DFT results

1. B-for-Si substitution near the interface of a-SiO2 capping a-InGaZnO4 (model 2), a-SiO2 side of interface 1, d = 3.0 Å: TASK (remark: one site in one model; includes a wider rearrangement of the stack; the same calculation in HSE06 missed its lab check) ε(0/-1) − E_VBM, a-InGaZnO4 0.14 eV
2. N on O's site near the interface of amorphous Al2O3 on amorphous InGaZnO4, 2.5 Å into the amorphous InGaZnO4 from interface 1: r2SCAN (remark: one site in one model; the glass itself may hold the carrier; includes a wider rearrangement of the stack; the same calculation in HSE06 missed its lab check) ε(+1/-1) − E_VBM, a-InGaZnO4 0.92 eV